DFT results

1. Ti2O3, slab cut parallel to the (11-20) plane, about 8 Å thick, with S for the outermost O: HSE06 workfunction 4.93 eV
2. tetragonal Ga2SiSe (I-42d, No. 122), (110) slab, 10.0 Å film: LDA E_vac − E_VBM 5.17 eV
3. Ti3S (Cmcm): N12 average DOS within approximately ±0.4 eV of the Fermi level 0.909 states/eV per atom
4. tetragonal Ni3InAl2 (P4/mmm, No. 123), (101) slab, 11.1 Å film: r²SCAN γ_surf 1.90 J/m²
5. cubic CaMgScIn (F-43m, No. 216), Cd(Mg) center, 1 in 8: r²SCAN a 7.389 Å, average distance from the dopant site to its 8 nearest neighbors 3.140 Å, ΔV/V (per-atom volumes) -0.317 %
6. monoclinic MnSbTe (P21/c, No. 14), (001) slab, 8.9 Å film: PBEsol (remark: doubtful) average DOS within approximately ±0.2 eV of the Fermi level 0.528 states/eV per atom, spin polarization around the Fermi energy 4.04 %, highest spin magnetic moment among all atomic sites 3.155 μ_B
7. monoclinic Cu2HfSe3 (C2/m, No. 12), (110) slab, 3.7 Å film: PBEsol theoretical E_g^dir 1.141 eV
8. tetragonal ordered Mg0.5Hg0.5S (I-42d, No. 122), As(S) center, 1 in 16: HSE12 (remark: doubtful) theoretical largest energy gap near the Fermi level 0.960 eV, net μ_spin per cell 1 μ_B, highest spin magnetic moment among all atomic sites 0.391 μ_B
9. Heusler TiFe2Al, V(Al)^0 center, 32-atom cell, from the pure elements: MACE-MPA-0 (machine-learned potential) defect formation energy 4.29 eV
10. tetragonal MnRh2In (P4/mmm, No. 123), under -1% of biaxial strain in the (001) plane: SOGGA11 average DOS within approximately ±0.4 eV of the Fermi level 0.646 states/eV per atom, spin polarization around the Fermi energy 62.50 %, highest spin magnetic moment among all atomic sites 3.412 μ_B
11. tetragonal CrRh8 (I4/mmm, No. 139): rev-vdW-DF2 theoretical VBM–CBM gap 0.00 eV
12. MgHf4N5 (I4/m), neutral N interstitial, 30-atom cell: SG4 average DOS within approximately ±0.4 eV of the Fermi level 0.185 states/eV per atom